Simulation summary

Task: estimate the HSE06 hybrid DFT result for Bi2MnTiO6 (R3).
Answer: calculated direct band gap 3.35 eV and calculated band gap in the presence of spin-orbit coupling 2.79 eV

Task: estimate the r2SCAN meta-GGA result for SrNiPd2Ga4 (R-3m, #166).
Answer: ΔH_f -0.55 eV atom⁻¹

Task: estimate the r2SCAN meta-GGA result for Sr2PdGa3Sn4 (P-4m2).
Answer: partial DOS of Sr 4d states at E_F per eV and Sr atom 0.28, partial DOS of Pd 4d states at E_F per eV and Pd atom 0.23, partial DOS of Ga 4s states at E_F per eV and Ga atom 0.10, partial DOS of Ga 4p states at E_F per eV and Ga atom 0.25, partial DOS of Sn 5s states at E_F per eV and Sn atom 0.073 and partial DOS of Sn 5p states at E_F per eV and Sn atom 0.39

Q: What does r2SCAN meta-GGA give for La8Co3Pt2 (C2/m, #12)?
A: The ΔH_f is -0.33 eV atom⁻¹.

Q: What does r2SCAN+rVV10 give for Cu2AlGeTe4 (I-42m, #121)?
A: The electron occupation of the 3d subshell per copper atom is 9.8, the centroid of the occupied Cu 3d PDOS (E_F = 0) is -2.66 eV, the electron occupation of the 3p subshell per aluminum atom is 1.8, the electron occupation of the 4s subshell per germanium atom is 1.8, the centroid of the occupied Ge 4s PDOS (E_F = 0) is -8.38 eV and the electron occupation of the 4p subshell per germanium atom is 2.2.

Q: What does r2SCAN with spin–orbit coupling give for SrNbO2N (I4cm)?
A: The valence-band spin splitting Δ_v is 30 meV and the spin splitting Δ_CB is 0.00 meV.

Task: estimate the r2SCAN+rVV10 result for C7H15NO4 (P21, #4).
Answer: nitrogen electric field gradient (V_zz) 0.31 ×10²¹ V/m², electric field gradient asymmetry η at the nitrogen nucleus 0.57, magnitude of e²qQ/h at the N site 0.152 MHz and highest ν_NQR(N) 0.136 MHz

Task: estimate the r2SCAN+U+rVV10 result for RbTi2Cl7 (P21/m, #11).
Answer: Néel temperature 3.4 K, T_MFA 69 K, paramagnetic Curie–Weiss temperature -58 K, spin wave (SW) bandwidth W_SW 21 meV, spin-wave velocity along the fastest direction 8.3 km s⁻¹ and lowest magnon velocity 0.82 km s⁻¹